First-principles data

According to r2SCAN+U, tetragonal TiTaO4 in I41md has a splitting between the top valence band and the next same-spin band of 0.04 eV.
At the r2SCAN+U level, tetragonal BiCrGeO6 in P42nm shows a splitting between the top valence band and the next same-spin band of 0.32 eV.
According to r²SCAN, orthorhombic Lu2PuO6 in Immm has a splitting between the top valence band and the next same-spin band of 0.23 eV.
At the r2SCAN+rVV10 level, TlBe2NpCl8 in R-3 shows a splitting between the top valence band and the next same-spin band of 0.11 eV and a magnitude of the VBM offset between spin channels of 1.49 eV.
At the r²SCAN level, Tl2Cu2PuS4 in C2/m shows a splitting between the top valence band and the next same-spin band of 0.00 eV.
According to r²SCAN, CaLaPuO6 in P-31c has a splitting between the top valence band and the next same-spin band of 0.19 eV.
At the r²SCAN level, monoclinic LiMnAlH6 in P21/c shows a splitting between the top valence band and the next same-spin band of 0.00 eV.
According to r²SCAN, rhombohedral BaSrRu2O8 in R-3 has a splitting between the top valence band and the next same-spin band of 0.00 eV.